DFT-HSE06 run on (V_O + N) complex near the SiO₂/4H-SiC interface, polar faces, 0.9 Å from interface 1 on the amorphous SiO₂ side, Si-face (0001) 4H-SiC/SiO₂ interface (remark: one site in one model; one charge is only metastable; its rebonding leaves an atom further out short of a bond; this method missed its lab check) finished: transition level above valence band of 4H-SiC (+2/+1) = -0.31 eV, transition level above valence band of 4H-SiC (+1/0) = -0.04 eV